Calculated properties

HSE06 ΔSCF on r²SCAN geometries predicts that an O atom (neighbours Ga at 1.89 Å (which has 4 O), Zn at 2.00 Å (2 O), Zn at 2.13 Å (4 O), In at 2.21 Å (5 O); 2.5 Å from the defect) at an O vacancy (charge 0; the missing O was bonded to 2 In and 1 Zn; nearest metals Zn at 1.6 Å, In at 1.9 Å, In at 2.5 Å, Ga at 3.0 Å and Ga at 3.5 Å) in a-InGaZnO4 at a low density of 4.75 g/cm³ (remark: not checked against measurements; a learned potential made the glass) has a ΔBE(O 1s) relative to the O mean in the defect-free film of 0.21 eV.